Calculated properties

We ran r²SCAN on r²SCAN+rVV10 geometries on intact adsorbed GaCl on pristine copper (111) substrate (coverage 1.14 per nm²) and found that its work function Φ of the adsorbate/substrate system is 5.22 eV. We ran r²SCAN on r²SCAN+rVV10 geometries on intact adsorbed NH2 on O-terminated TiN(111) (1 ML of O on the sites of the next N layer, with H on one third of the O atoms) (coverage 1.08 per nm²) (remark: an idealized termination; at best metastable, as a reacted form is lower; a bond of the surface opens) and found that its work function Φ of the adsorbate/substrate system is 2.85 eV. We ran r²SCAN on r²SCAN+rVV10 geometries on reacted SiH2I2 (split into SiH2 (on Co and Si) and 2 × I (on Co and Si)) on pristine CoSi2(111) terminated by a complete Si–Co–Si triple layer (coverage 0.91 per nm²) (remark: other products may be lower) and found that its work function Φ of the adsorbate/substrate system is 4.78 eV. We ran r²SCAN on r²SCAN+rVV10 geometries on reacted SF4 (split into FS (on Ru), F (on Al) and 2 × F (on Al and Ru)) on bare RuAl(110) surface (coverage 1.00 per nm²) (remark: other products may be lower) and found that its work function Φ of the adsorbate/substrate system is 5.53 eV. When intact adsorbed 1,2,4-triazole on pristine molybdenum (110) substrate (coverage 0.89 per nm²) is calculated with r²SCAN on r²SCAN+rVV10 geometries, the work function Φ of the adsorbate/substrate system is 4.05 eV. We ran r²SCAN on r²SCAN+rVV10 geometries on reacted Si2H6 (split into H2Si2 (on Ru) and 4 × H (on Ru)) on bare Ru(0001) (coverage 0.99 per nm²) (remark: other products may be lower) and found that its work function Φ of the adsorbate/substrate system is 4.70 eV. We ran r²SCAN on r²SCAN+rVV10 geometries on intact adsorbed NH2 on 0.25 ML O(fcc)/Ir(111)-(2×2) (coverage 0.98 per nm²) and found that its work function Φ of the adsorbate/substrate system is 5.17 eV. We ran r²SCAN on r²SCAN+rVV10 geometries on reacted acetic acid (split into C2H4O (on W) and O (on W)) on pristine tungsten (110) substrate (coverage 0.88 per nm²) (remark: other products may be lower) and found that its work function Φ of the adsorbate/substrate system is 4.28 eV. When intact adsorbed acetone on bare Rh(111) (coverage 1.01 per nm²) is calculated with r²SCAN on r²SCAN+rVV10 geometries, the work function Φ of the adsorbate/substrate system is 4.62 eV. We ran r²SCAN on r²SCAN+rVV10 geometries on reacted hexafluorobutadiene (split into C4F3 (on Si and Ti) and 3 × F (on Ti)) on clean (001)-oriented C54 TiSi2 surface (coverage 0.64 per nm²) (remark: the thin slab distorts; the surface is metastable, as it has a lower form; other products may be lower) and found that its work function Φ of the adsorbate/substrate system is 4.86 eV. We ran r²SCAN on r²SCAN+rVV10 geometries on intact adsorbed acetic acid on pristine aluminum (111) substrate (coverage 0.91 per nm²) and found that its work function Φ of the adsorbate/substrate system is 3.80 eV. We ran r²SCAN on r²SCAN+rVV10 geometries on intact adsorbed HNEtMe on bare NiAl(110) surface (coverage 1.08 per nm²) and found that its work function Φ of the adsorbate/substrate system is 3.54 eV.